First-principles data

Calculations on a silicon–hydrogen defect pair (Si_Ge–H_i) in rutile GeO2 (charge +1, Cs symmetry, local vibrational mode: the 2nd highest of 4, a bend or wag of H across its bond to O) with DFT (r2SCAN) yield a share of the mode's kinetic energy (on the defect's H) of 0.96 and an angle of the motion from the c axis (for the defect's H) of 90 degrees.
Calculations on a Ta atom (in C8H24N4Ta; bonded to 4 N, and to Ge of the surface) of the adsorbed product of the step Ge-H* + Ta(NMe2)5 → Ge-Ta(NMe2)4* + HNMe2 on Ge(100)-(2×1), with one H on each dimer atom (coverage 0.78 per nm²) with r²SCAN ΔSCF on r²SCAN+rVV10 geometries (remark: its lab check passed, but had no case like this; its calibration, in a metal, may not carry over; the product may have lower forms; less sure, as electrons probably drifted into a level that the hole pulls down; less sure for a transition metal in a compound) yield a core-level Ta 4f7/2 binding energy (from the vacuum level of the adsorbate-free surface, calibrated to one measured line) of 29.78 eV.
Calculations on a Mo vacancy near the interface of amorphous HfO2 on monolayer MoS2 (3.1 Å into the monolayer MoS2 from interface 2, at a site bonded to 6 S) with HISS (remark: one site in one model; a metastable level in HSE06; the carrier is trapped on other atoms nearby; the same calculation in HSE06 missed its lab check) yield a transition level above valence band of monolayer MoS2 (0/-1) of 0.94 eV.
With ωB97M-V//r²SCAN+rVV10, we obtain for the ligand transfer O* + SiF4 → O-SiF3* + F*, which hands F to a top Ti atom (originally bonded to 5 O) on bare rutile TiO2(110) (1.15 nm² cell) (remark: not checked against measurements; sensitive to the slab's thickness) an activation barrier (from the adsorbed state) of 0.37 eV, a transition-state energy (relative to the separated reactants) of -0.31 eV, a reverse barrier of 1.38 eV and an overall barrier (largest rise from any state to a later one) of 0.37 eV.
With ωB97X-D3(BJ), we obtain for the reactant adduct in the vapor-phase protolysis step Sn(CH3)2F2 + HF → Sn(CH3)F3 + CH4 (multiplicity = 1) a Sn-C distance (bond that the reaction breaks) of 2.10 Å, a Sn-C Mayer bond order (bond that the reaction breaks) of 1.09, a H-F distance (bond that the reaction breaks) of 0.95 Å, a H-F Mayer bond order (bond that the reaction breaks) of 0.87, a Sn-F distance (bond that the reaction forms) of 3.00 Å and a Sn-F Mayer bond order (bond that the reaction forms) of 0.11.
With DFT (r2SCAN), we obtain for rutile GeO2 (P42/mnm) with Ta at 2.08% of the Ge positions and a dopant density of 7.5 × 10²⁰ /cm³ (regularly spaced neutral dopants, constrained to the pristine r2SCAN cell) (remark: the same calculation in HSE06 missed its lab check; dopant states pin the Fermi level, so the carrier count is an estimate) a change from spin-orbit coupling in the optical effective mass (undoped host with as many electrons in rigid bands) of 0.0 %.
Calculations on an O atom (of a hydroxyl; neighbours Zn at 1.97 Å (which has 4 O), In at 2.14 Å (6 O); H at 1.004 Å; 1.0 Å from the defect) at interstitial H (charge -1; as a hydroxyl; nearest metals Zn at 2.3 Å, In at 2.5 Å, Zn at 2.6 Å, In at 2.8 Å and In at 2.8 Å) in amorphous oxide with a metal composition of In:Ga:Zn = 2:1:3 with DFT (r2SCAN) (remark: such values missed their lab check; a learned potential made the glass; it may ionize in a larger cell; metals trap two of the electrons, and in HSE06 such forms are almost never as stable as charge +1) yield a quadrupole coupling C_Q of ¹⁷O of 5.23 MHz and a field-gradient asymmetry η of 0.14.
Calculations on the reaction La-O + CH3OH → La-OCH3 + H-O of one molecule with one La-O bond in amorphous La2Si2O7 (at one 2.64 Å bond picked as typical, with the attacked La bonded to 8 O, and the leaving O to 1 Si and 3 La at angles of 94°, 98° and 113° to the bond) with rev-vdW-DF2 on r²SCAN+rVV10 geometries (remark: barely checked against measurements; a learned potential made the glass; other bonds change too; probably about 0.2 eV too low, to judge by coupled cluster on molecules; the search is unsure in glasses with a metal) yield a transition-state energy (relative to the free gas and the empty glass) of 2.05 eV and an activation barrier (from the molecule's lowest state beside the bond) of 1.06 eV.
With rev-vdW-DF2 on r²SCAN+rVV10 geometries, we obtain for one Ne atom on free-standing monolayer 1H-WS2 with a vacancy of one W and three of its S neighbours (cut from the upper face) (remark: r2SCAN+rVV10 missed its lab check on the few such cases measured; the defect has reconstructed, with an atom moved to another site; partly strain, at r2SCAN+rVV10's lattice constant) an energy relative to the free gas (at the transition state for passing through) of 2.58 eV and a barrier to pass through the sheet from its physisorption well on the upper side of 2.63 eV.
With hybrid DFT (HSE06), we obtain for substitutional bismuth on the magnesium site (Bi_Mg) in MgZnSe2 (P-4m2) (alloy with an ordered atomic arrangement) (remark: a lower state may be missing) a zero phonon line (hole capture at charge 0) of 2.32 eV, a relaxation energy (hole capture at charge 0) of 0.81 eV, a mean phonon energy (hole capture at charge 0) of 15 meV, a lower bound on the Huang Rhys factor (hole capture at charge 0) of 52.7, a classical barrier to nonradiative capture (hole capture at charge 0) of 0.70 eV and an emission peak if radiative (hole capture at charge 0) of 1.51 eV.
With r²SCAN + one-dimensional multiphonon theory with HSE06 coupling, we obtain for a barium–tantalum defect pair (Ba_Hf–Ta_Hf) in monoclinic HfO2 (M_tot = 0 μ_B at q = -1, M_tot = 1 μ_B at q = -2) (remark: such values missed their lab check badly, and real capture can be far faster) a direct multiphonon capture cross-section at 300 K (electron capture at charge -1) of 3.9e-17 cm².
With DFT (PBEsol), we obtain for Au_i migration in BN (F-43m) (path: the lowest for long-range travel, charge -1) (remark: not checked against measurements) a lowest principal value of the saddle's elastic dipole less the ground state's orientation average (positive if it expands the crystal) of -10.5 eV, a middle principal value of the saddle's elastic dipole less the ground state's orientation average (positive if it expands the crystal) of 4.8 eV and a highest principal value of the saddle's elastic dipole less the ground state's orientation average (positive if it expands the crystal) of 24.4 eV.
Calculations on the reaction HfH(NH2)CpCl2* → HfH(NH2)CpCl* + Cl* on Hf/N-terminated HfN(100) with rev-vdW-DF2 (remark: this method missed its lab check) yield an activation barrier from the adsorbed reactant of 0.28 eV.
Calculations on an O atom (bonded to 1 In, 1 Ga and 1 Zn; 2.65 Å from the defect) at two interstitial H from a split H2 (charge 0; as one H on metal and a hydroxyl; the metals nearest to either H are Zn at 1.6 Å, Ga at 2.4 Å, Zn at 2.5 Å, Ga at 2.6 Å and Zn at 2.7 Å) in amorphous InGaZnO4 of low density (5.53 g/cm³) with HSE06 on r²SCAN geometries (remark: such values missed their lab check; a learned potential made the glass) yield a quadrupole coupling C_Q of ¹⁷O of -4.62 MHz.
Calculations on an As vacancy near the interface of pseudomorphic Al0.25Ga0.75As on GaAs(001) (0.7 Å into the GaAs from interface 1, at a site bonded to 4 Ga) with DFT (r2SCAN) (remark: one site in one model; the same calculation in HSE06 missed its lab check) yield an effective correlation energy U (charge +2) of -0.24 eV, an effective correlation energy U (charge +1) of 0.89 eV and an effective correlation energy U (charge 0) of -0.08 eV.
Calculations on Fe on La's site in hexagonal La2O3 (P-3m1) (charge +2, spin 7/2, about Cs symmetry, nucleus: La with 7 O at 2.33 to 2.71 Å, 5.87 Å from the atom with the most spin, mean of 2 alike) with PBEsol on HSE06 geometries (remark: hardly checked against measurements for such a metal; not a gapped ground state in this method; the isotropic part lacks core polarization) yield an isotropic ¹³⁹La hyperfine coupling a of -1.61 MHz and an axial ¹³⁹La hyperfine coupling b (A∥ = a + 2b) of 3.56 MHz.
With r²SCAN+rVV10//rev-vdW-DF2, we obtain for the reaction NiCp(NO)* → Ni(NO)* + (Cp)* on Ni-terminated δ-Ni2Si(100) (axes b < a < c) precovered with 13.4 Si per nm² (slab area 1.05 × 10⁻¹⁴ cm² per cell) (remark: the same calculation in rev-vdW-DF2 missed its lab check on clean surfaces' barriers; the barrier may be too high, as the path starts above the reactants' lowest state; the surface itself rearranges; the clean surface was searched harder than the layer; DFT didn't follow the whole path; it binds differently on the clean surface) an energy of the transition state less that on the clean surface, both relative to the gas of 0.52 eV.
Calculations on the band of the rock of CH3 bonded to N (mixed with the antisymmetric N-C stretch of CH3 bonded to N; the 3rd highest in wavenumber of 4 such; 5 modes per cell) at the reacting site after the step Hf(NMe2)4 → Hf(NMe2)3* + NMe2* on clean (111) surface of iridium (computational cell 1.0 nm² in area) with DFT (PBEsol) (remark: such values missed their lab check in r2SCAN+rVV10; the product may have lower forms) yield a harmonic wavenumber (intensity-weighted mean) of 1093 cm-1.
Calculations on the gas-phase addition Mo((CH3)3CN)2(N(CH3)2)2 + BH3 → MoH(BH2NC(CH3)3)((CH3)3CN)(N(CH3)2)2 with ωB97X-D3(BJ) (remark: a species has a lower, rearranged form) yield a Hirshfeld charge on the Mo in the product of 0.74 e and a Hirshfeld charge on the B in the product of 0.08 e.
Calculations on atomic P on Pt(111) with rev-vdW-DF2 (remark: this method missed its lab check) yield a formation energy (against PH3(g) and H2(g)) of -2.35 eV.
With r²SCAN+rVV10, we obtain for polar orthorhombic (Pca21) HfO2 with Al on 6.25% of the cation sites and Nb on 6.25% of the cation sites ((001) film at -2% biaxial strain, one quasi-random Hf28Al2Nb2O64 cell, uniform polarization reversal with oxygen crossing the cation planes, through Pbcm) (remark: this method missed its lab check; real films switch at far lower fields) an intrinsic coercive field from the path's steepest slope (forward) of 16.0 MV/cm and an intrinsic coercive field from the path's steepest slope (backward) of 15.0 MV/cm.
Calculations on an O atom (bonded to 4 Zn; 2.89 Å from the defect) at an O vacancy (charge 0; the missing O was bonded to 1 Ga and 3 Zn; nearest metals Zn at 1.5 Å, Ga at 1.7 Å, Zn at 2.2 Å, Zn at 2.2 Å and Zn at 3.3 Å) in amorphous Ga-Zn oxide (Ga:Zn = 1:2) with HSE06 on r²SCAN geometries (remark: such values missed their lab check; a learned potential made the glass; the sign means little, as η is near 1) yield a quadrupole coupling C_Q of ¹⁷O of 1.34 MHz.
Calculations on initially bare α-Al2O3(1-102) with 6.6 × 10¹⁴ O atoms/cm² each replaced by 2 Cl (periodic surface cell, 1.22 nm² in area) with HSE06//r²SCAN+rVV10 (remark: a rebuilt layer, which a real surface needn't reach) yield a shift of the vacuum level from the unmodified surface (against the potential deep in the slab) of 2.43 eV.
With HSE06 on r²SCAN geometries, we obtain for BP (F-43m) at 3.12% C occupancy of the B site (1.3×10²¹ C atoms per cm³) (periodic charge-neutral doping, pristine r2SCAN lattice constants, SOC not included) (remark: not checked against measurements) a dopant scattering potential for electrons (rms matrix element times cell volume, between states 0.69 Å⁻¹ apart and 0.04 eV from the band edge) of 54 eV Å³.